{"formula": "Sc3TaC2", "sg": "#166", "xc": "r2SCAN meta-GGA", "width of the energy window where the principal components of Re ε differ in sign [eV]": 0.00, "chroma C*": 15, "CIE 1976 lightness (L*)": 72, "a*": 0.00, "CIE b*": 15, "smallest eigenvalue of the plasma frequency tensor [eV]": 1.93}
{"formula": "PbScBr4F", "sg": "#12", "xc": "HSE06 hybrid DFT", "calculated smallest valence-to-conduction band separation at the same k-point [eV]": 3.93}
{"formula": "Tl4TiS4", "sg": "#14", "xc": "HSE06 hybrid DFT", "calculated smallest valence-to-conduction band separation at the same k-point [eV]": 2.98}
{"formula": "Li2AuSb", "sg": "#216", "xc": "r2SCAN meta-GGA", "crystal density [g/cm3]": 7.85, "energy relative to the most stable decomposition products [meV/atom]": 5, "cohesive energy [eV/atom]": 2.86, "N(E_F) [per eV per atom]": 0.05}